Simulation summary

DFT-r2SCAN gives Rh₂HfSi (Cmcm, orthorhombic) a density of 11.34 g/cm³, a ΔE vs. competing phases of 21 meV/atom, a cohesive energy per atom of 6.52 eV/atom and a DOS(E_F) of 0.52 per eV per atom.

DFT-r2SCAN gives Nb2Te2Se (P21/m) a r2SCAN square-wire resistivity ρ (w = 8 nm, T = 300 K) of 220.5 micro-ohm cm.

DFT-HSE06 gives wolframite-type InTaO₄ a calculated bandgap energy of 5.37 eV.

r²SCAN+U with independent particles and r²SCAN+U's gap gives YMoO3 (Pnma) an Abbe number of 20.5, a polarization anisotropy of the absorption onset of 0.09 eV, an independent-particle electronic dielectric constant of 4.97, an α(589 nm) of 0.00 per μm and a photovoltaic efficiency limit for an absorber thickness of 50 nm of 0.6 %.